PBEsol predicts that Al3PbSr2Ge3H3 (space group #146) (remark: doubtful: the cell and its end members may not have kept one structure) has an energy of mixing from SrAlGeH and PbAlGeH in the P3m1 structure of 5.265 meV/atom.